Computed values

According to r²SCAN, LuSc₂TaO₇ (C222₁) (remark: doubtful: it includes the strain energy of another functional's geometry) has a formation energy of -3.66 eV/atom.